1. Ir(cyclo-CCHCHCHCH)(CO)2 adsorbed on the Ir(100) surface: RPBE//rev-vdW-DF2 (remark: the same calculation in rev-vdW-DF2 missed its lab check; an adsorbate's ring lies on the surface, and has nearly left its metal) formation energy w.r.t. Ir(s) + CH4(g) + H2O(g) + H2(g) 8.15 eV
2. CH2CH adsorbed on Al/Cu-terminated θ-CuAl2(101): RPBE//rev-vdW-DF2 (remark: the same calculation in rev-vdW-DF2 missed its lab check) ΔEf [CH4(g)/H2(g) reference] 2.64 eV